DFT results

Task: estimate the r²SCAN, static, by perturbation theory result for chalcopyrite LiGaTe2 (space group I-42d).
Answer: static Kurtz–Perry coefficient d_KP 42.61 pm/V and largest static nonlinear optical coefficient d for parallel polarisations 58.22 pm/V